First-principles data

Within r2SCAN, S on Co's site in fluorite-type CoSi2 (Fm-3m) (remark: not checked against measurements) is found to have a defect relaxation volume of 9.0 Å^3, a slope of the defect formation energy versus biaxial strain in the (001) plane (tensile positive) of -89 meV/% and a formation energy change per unit tensile strain under [100] uniaxial stress of -28 meV/%.

Ge in place of one N atom 2.4 Å below the N-terminated ε-TaN(10-11) surface was studied in rev-vdW-DF2 (remark: this method missed its lab check on pure metals), where its substitution energy (Ge taken from solid Ge, N returned to gaseous NH3 minus 3/2 H2) equals 5.98 eV and its E_segr from a like site at 4.8 Å depth to this site (negative if exothermic) equals -0.44 eV.